First-principles data

Within r2SCAN+rVV10, Sb2O (space group R-3m) is found to have a magnetic moment of 0.00 μB per atom.
Within r2SCAN+U, Mg₂Cd₅FeSn₄O₁₆ (space group C2) (remark: the magnetic order is undecided) is found to have a magnetic moment of 0.14 μB per atom.
V(AsO4)F (space group C2/m) was studied in r2SCAN+U+rVV10, where its magnetic moment equals 0.00 μB per atom.
Within r2SCAN+rVV10, Ag₃SbO₃ (space group R3c) is found to have a magnetic moment of 0.00 μB per atom.
Within r2SCANh, MgSO3·5H2O (space group P1) is found to have a magnetic moment of 0.00 μB per atom.
ZnFeAl₂Te₆ (space group P-1) was studied in r2SCAN+rVV10 (remark: the magnetic order is undecided), where its magnetic moment equals 0.02 μB per atom.
TlIn₃S₅ (space group P2₁/m) was studied in r2SCAN, where its magnetic moment equals 0.00 μB per atom.
Rb₃Cu₂O₅ (space group Cmcm) was studied in r2SCANh (remark: the magnetic order is undecided), where its magnetic moment equals 0.10 μB per atom.
Li₇Mg₇AlP₈ (space group F-43m) was studied in r2SCANh, where its magnetic moment equals 0.00 μB per atom.
VWO₄ (space group Pbcn) was studied in r2SCAN (remark: the magnetic order is undecided), where its magnetic moment equals 0.00 μB per atom.
ErY3Cu4Ge4 (space group P63mc) was studied in r2SCAN (remark: 4f moments left out), where its magnetic moment equals 0.00 μB per atom.
Within r2SCAN, Zn₃InSi (space group Amm2) is found to have a magnetic moment of 0.00 μB per atom.